DFT results

## tetragonal Ag<sub>4</sub>AlSc<sub>5</sub> (P4/mmm, no. 123)
HSE06 results
ΔH<sub>f</sub>: -0.34 eV atom⁻¹